DFT results

glassy S0.54Ge0.3As0.16 by a learned potential => density 3.149 g/cm³, number density 37.122 atoms/nm³, mean coordination 2.739
glassy silicon zirconium oxynitride (Si0.78Zr0.22O0.563N0.958) by r²SCAN+rVV10 (remark: a learned potential made the glass) => density 3.502 g/cm³, Young's modulus 161.919 GPa, mean coordination of the cations 4.379, mean bond length 1.840 Å, formation energy -1.825 eV/atom
glassy hafnium zirconium oxide (Hf0.57Zr0.43O2) by r²SCAN+rVV10 (remark: a learned potential made the glass) => density 7.845 g/cm³, Young's modulus 153.495 GPa, mean coordination of the cations 6.590, mean bond length 2.121 Å, formation energy -3.705 eV/atom
glassy lanthanum silicon magnesium titanium oxynitride (La0.36Si0.36Mg0.22Ti0.06O1.105N0.33) by a learned potential => density 4.447 g/cm³, number density 71.966 atoms/nm³, mean coordination of the cations 5.383
amorphous In65Si23Ga12 oxide by r²SCAN+rVV10 (remark: a learned potential made the glass) => density 5.625 g/cm³, Young's modulus 94.307 GPa, mean coordination of the cations 5.081, mean bond length 2.027 Å, formation energy -2.108 eV/atom
glassy Si0.62Mg0.31Ti0.07O1.69 by a learned potential => density 2.492 g/cm³, number density 72.965 atoms/nm³, mean coordination of the cations 4.259
glassy Se0.39Si0.29Ge0.21Te0.11 by r²SCAN+rVV10 (remark: a learned potential made the glass) => density 3.988 g/cm³, Young's modulus 29.429 GPa, mean coordination 2.973, mean bond length 2.414 Å, formation energy -0.154 eV/atom
glassy Nb0.59Ga0.31La0.1O2.09 by r²SCAN+rVV10 (remark: a learned potential made the glass) => density 4.698 g/cm³, Young's modulus 74.598 GPa, mean coordination of the cations 5.427, mean bond length 2.019 Å, formation energy -2.725 eV/atom